HSE06-D3(BJ) on r²SCAN+rVV10 geometries run on 2L MgCl₂ with antiparallel AbC-AcB stacking order, sites lettered from the bottom, anions in capitals (remark: not checked against measurements) finished: ΔV (top vacuum − bottom vacuum) = -9.5 mV
r²SCAN+rVV10 run on an NbOI2-type monolayer of TaOClBr (Cl above, Br below), relaxed from a polar start (remark: not checked against measurements; it has no polar well) finished: valence band maximum relative to the vacuum above (at X) = -6.039 eV, Y-valley conduction band edge Ec relative to the vacuum level on the upper side = -4.843 eV
r2SCAN meta-GGA run on vacancy-compensated Ho-doped Pca2₁ Hf₀.₅Zr₀.₅O₂, Ho on 18.8% of cation sites and vacancies on 4.69% of O sites, stress-free, one quasi-random Hf13Zr13Ho6O61 cell (remark: not checked against measurements; the polar phase is strongly distorted; a more distorted form of the stress-free polar phase is lower) finished: mean electronic dielectric constant = 4.66
ωB97M-V//r²SCAN+rVV10 run on fivefold site on the (100) surface of ScF₃, ligand transfer F* + AlCl(CH3)2 → CH3* + AlFCl(CH3), which hands CH3 to a top Sc atom (originally bonded to 5 F; already with 1 CH3 in place of as many F), 1.62 nm² cell (remark: not checked against measurements; other bonds change too) finished: reaction energy from the separated reactants to the adsorbed products, before desorption = -0.40 eV